Calculated properties

Crystal & Space group & Theory & Imaginary dielectric function ε$_{2}$ (interband only) at 3 eV & Imaginary dielectric function ε$_{2}$ (interband only) at 5 eV \\
\hline
La$_{3}$S$_{4}$Y & Cmmm & r²SCAN & 1.9 & 4.0 \\
Cu$_{2}$RhSc$_{4}$Zn & R$\bar{3}$m & r²SCAN & 8.6 & 10 \\